Calculated properties

Calculations on an Sb atom occupying an Nb site in amorphous NbN (mean value over the sites sampled) with RPBE on r²SCAN geometries (remark: not checked against measurements; a learned potential made the glass; some hops end in hardly any well; sites were chosen for an easy hop of the host's atom) yield a barrier to hop into a neighbouring Nb vacancy of 0.72 eV and an activation energy of the vacancy hop relative to Nb's own (barrier difference less binding) of -1.21 eV.
With RPBE on r²SCAN geometries, we obtain for an Si atom occupying an Nb site in amorphous NbN (mean value over the sites sampled) (remark: not checked against measurements; a learned potential made the glass; some hops end in hardly any well; sites were chosen for an easy hop of the host's atom) a barrier to hop into a neighbouring Nb vacancy of 1.18 eV.